DFT results

ordered Zr0.5Ti0.5O2 (#119), (001) in-plane biaxial strain of +1% by r²SCAN -> mean atomic volume 13.0 Å3/atom
Na2H2AsCl (#6) by PET-OMat-S (machine-learned potential) -> mean atomic volume 20.4 Å3/atom